Simulation summary

At the r2SCAN level, Lu$_{5}$In$_{3}$O (space group I4/mcm) (remark: metallic, and in good metals electrons carry most of the heat) shows an electronic thermal conductivity from the Wiedemann–Franz law at 300 K of 13 W/(m·K), a Pugh ratio (K/G) of 1.38, a compressional wave velocity of 3.84 km/s, a S-wave velocity V$_{S}$ of 2.33 km/s, a mean acoustic wave velocity of 2.57 km/s, a Debye temperature of 265 K and a lower limit of lattice thermal conductivity of 0.57 W/(m·K).
At the r²SCAN+rVV10 level, Sc$_{3}$SeBr$_{4}$Cl$_{3}$ (space group P3m1) shows an average Bader charge of Sc of 1.91 e, an average Bader charge of Se of -1.03 e, an average Bader charge of Br of -0.66 e and an average Bader charge of Cl of -0.69 e.
At the r2SCAN level, 119Sn Mössbauer spectroscopy of Zr$_{2}$SnP (space group R3m) shows a Sn isomer shift δ (vs. CaSnO$_{3}$ or SnO$_{2}$) of 2.04 mm/s, a Sn quadrupole splitting of 2.08 mm/s, an EFG V$_{zz}$ (Sn) of -25.1 ×10²¹ V/m² and a Sn quadrupolar asymmetry parameter η$_{Q}$ of 0.00.
According to r2SCAN, Sr$_{2}$MgPaS$_{5}$ (space group Cmc2$_{1}$) has an E$_{hull}$ of 40 meV/atom, a cohesive energy of 5.02 eV atom⁻¹, a crystal density of 4.39 g/cc and a ΔE$_{f}$ with SOC of -2.081 eV atom⁻¹.